First-principles data

formula; symmetry; method; calculated E_g^SOC [eV]
LiSbS; P21/m; HSE06; 0.22
CaAu2Sb2; P21/m; r2SCAN+rVV10; 0.00
CeW2Si2C; P4/mmm; r2SCAN; 0.00
barium aluminum iodide (Ba5AlI5); C2/m; r2SCAN+rVV10; 0.00
Ru2HfIn; Fm-3m; r2SCAN; 0.00
Ti2Fe2IrPtAl2; P-4m2; r2SCAN; 0.00
AuSb2P; Cm; HSE06; 0.00
intermetallic Ta2MnFe3; P63/mmc; r2SCAN; 0.00
potassium europium silver telluride (KEuAg2Te4); P4mm; r2SCAN+rVV10; 0.00
copper gold gallium telluride (Cu2AuGaTe4); I-42m; r2SCAN+rVV10; 0.00
Hf2MoCo; P4/mmm; r2SCAN; 0.00
Li2PaGeSe4; P2/m; r2SCAN; 0.00